DFT results

With DFT (PBEsol), we obtain for ferroelectric LiNbO3 in R3c a frequency of the lowest Γ-point optical mode (negative values denote imaginary frequencies) of 147.9 cm⁻¹, a mean electronic dielectric constant ε$_∞$ of 5.447, a mean long-wavelength refractive index of 2.334 and a birefringence (n$_e$ − n$_o$) of -0.040. In the lab, it shows an electronic permittivity of 4.5 (single crystal, at 1060 nm, square of refractive index at 1.06 um), a refractive index of 2.272 (single crystal, at 700 nm) and a size of the birefringence of 0.09 (single crystal, at 589 nm).
Calculations on Pd$_2$PtMg in P4/mmm, tetragonal (-1% biaxial strain in the (001) plane) with DFT (PBEsol) yield a frequency of the lowest Γ-point optical mode (negative values denote imaginary frequencies) of 131.3 cm⁻¹.
Calculations on Mg$_2$Na$_2$PAs in P4mm, tetragonal with PET-MAD-S 1.6 (machine-learned potential) yield a frequency of the lowest Γ-point optical mode (negative values denote imaginary frequencies) of 81.99 cm⁻¹, an average κ$_L$ at 300 K of 2.140 W/m·K, a lattice contribution to the thermal conductivity normal to the c axis at 300 K of 2.504 W/m·K, a lattice thermal conductivity κ$_L$ along c at 300 K of 1.411 W/m·K and a Tr(κ$_L$)/3 at 300 K with zero isotopic mass variance of 2.166 W/m·K.
Calculations on YLu$_5$O$_9$ in P3m1, trigonal with DFT (PBEsol) yield a frequency of the lowest Γ-point optical mode (negative values denote imaginary frequencies) of 48.98 cm⁻¹, a mean electronic dielectric constant ε$_∞$ of 4.609, an average κ$_L$ at 300 K of 3.009 W/m·K, a lattice contribution to the thermal conductivity normal to the c axis at 300 K of 3.214 W/m·K, a lattice thermal conductivity κ$_L$ along c at 300 K of 2.599 W/m·K and a Tr(κ$_L$)/3 at 300 K with zero isotopic mass variance of 3.010 W/m·K.
With DFT (PBEsol), we obtain for KNaTl2I4 in P2/m (+1.5% uniaxial strain along [100]) a frequency of the lowest Γ-point optical mode (negative values denote imaginary frequencies) of 20.58 cm⁻¹, a mean electronic dielectric constant ε$_∞$ of 4.379 and a mean long-wavelength refractive index of 2.093.
With PET-MAD-S 1.6 (machine-learned potential), we obtain for HfCd$_2$O$_4$ in C2/m, monoclinic a frequency of the lowest Γ-point optical mode (negative values denote imaginary frequencies) of 59.41 cm⁻¹.
Calculations on InYAgNaI$_6$ in R3, rhombohedral (+1% biaxial strain in the (0001) plane) with DFT (PBEsol) yield a frequency of the lowest Γ-point optical mode (negative values denote imaginary frequencies) of 28.76 cm⁻¹.
With DFT (r2SCAN), we obtain for Pb4SSe2Te in P2/m a frequency of the lowest Γ-point optical mode (negative values denote imaginary frequencies) of -49.00 cm⁻¹.
With DFT (r2SCAN), we obtain for Fr4ZnAs2 in R-3m a frequency of the lowest Γ-point optical mode (negative values denote imaginary frequencies) of 24.10 cm⁻¹.
With r2SCAN+rVV10, we obtain for SnPb$_2$Br$_6$ in R-3m, rhombohedral a frequency of the lowest Γ-point optical mode (negative values denote imaginary frequencies) of 15.43 cm⁻¹.
With DFT (r2SCAN), we obtain for Sr2MgZn in P4/mmm (+3.38% shear strain between [100] and [001]) a frequency of the lowest Γ-point optical mode (negative values denote imaginary frequencies) of 77.50 cm⁻¹.
With DFT (PBEsol), we obtain for PdP$_2$ in C2/c, monoclinic a frequency of the lowest Γ-point optical mode (negative values denote imaginary frequencies) of 117.9 cm⁻¹, an average κ$_L$ at 300 K of 35.50 W/m·K and a Tr(κ$_L$)/3 at 300 K with zero isotopic mass variance of 37.68 W/m·K.
Calculations on Cd2Al2O5 in Ima2 (on the lattice of Ca2Al2O5) with r2SCAN+D3(BJ) yield a frequency of the lowest Γ-point optical mode (negative values denote imaginary frequencies) of -134.2 cm⁻¹, a mean electronic dielectric constant ε$_∞$ of 3.871 and a mean long-wavelength refractive index of 1.968.
With PET-OMAD-S (machine-learned potential), we obtain for SnGe$_3$S$_2$Se$_2$ in R3m, rhombohedral (at 1.5 GPa) a frequency of the lowest Γ-point optical mode (negative values denote imaginary frequencies) of 46.66 cm⁻¹.
With MACE-MPA-0 (machine-learned potential), we obtain for EuAg4Sb2 in R-3m, No. 166 a frequency of the lowest Γ-point optical mode (negative values denote imaginary frequencies) of 45.93 cm⁻¹.
With PET-OMat-S (machine-learned potential), we obtain for AgK$_2$RbO$_2$ in I4/mmm, tetragonal a frequency of the lowest Γ-point optical mode (negative values denote imaginary frequencies) of 38.66 cm⁻¹.